gaseous SH(NMe2) (name: (dimethylamido)hydridosulfur) was studied in ωB97M-V//ωB97X-D3(BJ), where its S 3p share of the extra electron's orbital in the fragmented anion equals 94 % and its root-mean-square radius of the extra electron's orbital in the fragmented anion equals 1.6 Å. gaseous AlMe3(SMe2) (name: (dimethyl sulfide)trimethylaluminium) was studied in ωB97M-V//ωB97X-D3(BJ), where its S 3p share of the extra electron's orbital in the fragmented anion equals 77 %, its C 2p share of the extra electron's orbital in the fragmented anion equals 16 %, its H 1s share of the extra electron's orbital in the fragmented anion equals 4 % and its root-mean-square radius of the extra electron's orbital in the fragmented anion equals 2.0 Å. gaseous BF3(SMe2) (name: (dimethyl sulfide)trifluoroboron) was studied in ωB97M-V//ωB97X-D3(BJ), where its S 3p share of the extra electron's orbital in the fragmented anion equals 89 %, its H 1s share of the extra electron's orbital in the fragmented anion equals 5 % and its root-mean-square radius of the extra electron's orbital in the fragmented anion equals 1.5 Å. gaseous tBuSH (name: tert-butanethiol) was studied in ωB97M-V//ωB97X-D3(BJ) (remark: the ion is at best metastable), where its S 3p share of the extra electron's orbital in the fragmented anion equals 98 % and its root-mean-square radius of the extra electron's orbital in the fragmented anion equals 1.4 Å. Within ωB97M-V//ωB97X-D3(BJ), gaseous ZnMe2(SMe2) (name: (dimethyl sulfide)dimethylzinc) (remark: the ion is at best metastable) is found to have a S 3p share of the extra electron's orbital in the fragmented anion of 88 %, a H 1s share of the extra electron's orbital in the fragmented anion of 5 %, a C 2p share of the extra electron's orbital in the fragmented anion of 4 % and a root-mean-square radius of the extra electron's orbital in the fragmented anion of 1.7 Å.